DFT results

HSE06 + SOC predicts that p-type carriers in La₅O₂NS₄ (#12) has a Seebeck coefficient at 900 K (doping 1e+18 per cm³) of 660 μV/K, a Seebeck coefficient at 900 K (doping 1e+19 per cm³) of 461 μV/K, a Seebeck coefficient at 900 K (doping 1e+20 per cm³) of 260 μV/K and a Seebeck coefficient at 900 K (doping 1e+21 per cm³) of 44 μV/K.
HSE06 + SOC gives holes in Zr3O3N2 (Cm) a Seebeck coefficient at 900 K (doping 1e+18 per cm³) of 760 μV/K, a Seebeck coefficient at 900 K (doping 1e+19 per cm³) of 562 μV/K, a Seebeck coefficient at 900 K (doping 1e+20 per cm³) of 363 μV/K and a Seebeck coefficient at 900 K (doping 1e+21 per cm³) of 162 μV/K.
HSE06 gives electrons in ErBi2O4I (P4/mmm) a Seebeck coefficient at 900 K (doping 1e+18 per cm³) of -459 μV/K, a Seebeck coefficient at 900 K (doping 1e+19 per cm³) of -266 μV/K and a Seebeck coefficient at 900 K (doping 1e+20 per cm³) of -104 μV/K.
r2SCAN + SOC gives p-type carriers in CsBr₃ (#62) a Seebeck coefficient at 900 K (doping 1e+18 per cm³) of 772 μV/K, a Seebeck coefficient at 900 K (doping 1e+19 per cm³) of 574 μV/K, a Seebeck coefficient at 900 K (doping 1e+20 per cm³) of 375 μV/K and a Seebeck coefficient at 900 K (doping 1e+21 per cm³) of 172 μV/K.
r2SCAN + SOC predicts that p-type carriers in CuBSe₂ (#12) (remark: The undoped crystal's own electrons and holes change the coefficient by 10 μV/K or more up to 10²¹ per cm³ at 300 K, up to 10²¹ at 600 K and up to 10²¹ at 900 K, and the second set's often at heavier doping and lower temperature too. Those values hang on the overlap, and on giving electrons and holes the same relaxation time. r2SCAN can close a real gap) has a Seebeck coefficient at 900 K (doping 1e+18 per cm³) of 13 μV/K, a Seebeck coefficient at 900 K (doping 1e+19 per cm³) of 13 μV/K, a Seebeck coefficient at 900 K (doping 1e+20 per cm³) of 15 μV/K and a Seebeck coefficient at 900 K (doping 1e+21 per cm³) of 25 μV/K.
r2SCAN + SOC gives p-type carriers in Rh₃YC (#221) (remark: The undoped crystal's own electrons and holes change the coefficient by 10 μV/K or more up to 10²⁰ per cm³ at 300 K, up to 10²¹ at 600 K and up to 10²¹ at 900 K, and the second set's often at heavier doping and lower temperature too. Those values, of which some even have their sign reversed, hang on the overlap, and on giving electrons and holes the same relaxation time. r2SCAN can close a real gap. HSE06 gives these bands no gap) a Seebeck coefficient at 900 K (doping 1e+18 per cm³) of -5 μV/K, a Seebeck coefficient at 900 K (doping 1e+19 per cm³) of -5 μV/K, a Seebeck coefficient at 900 K (doping 1e+20 per cm³) of -1 μV/K and a Seebeck coefficient at 900 K (doping 1e+21 per cm³) of 34 μV/K.
r2SCAN + SOC predicts that p-type carriers in Ca₂PO₃N (#62) has a Seebeck coefficient at 900 K (doping 1e+18 per cm³) of 739 μV/K, a Seebeck coefficient at 900 K (doping 1e+19 per cm³) of 541 μV/K, a Seebeck coefficient at 900 K (doping 1e+20 per cm³) of 344 μV/K and a Seebeck coefficient at 900 K (doping 1e+21 per cm³) of 162 μV/K.
HSE06 + SOC gives electrons as charge carriers in MoZnTeO₆ (#18) a Seebeck coefficient at 900 K (doping 1e+18 per cm³) of -777 μV/K, a Seebeck coefficient at 900 K (doping 1e+19 per cm³) of -578 μV/K, a Seebeck coefficient at 900 K (doping 1e+20 per cm³) of -381 μV/K and a Seebeck coefficient at 900 K (doping 1e+21 per cm³) of -188 μV/K.